CaCu2Si [R-3m], (10-10) surface, 7.1 Å film by PBEsol => specific surface energy 1.4 J m-2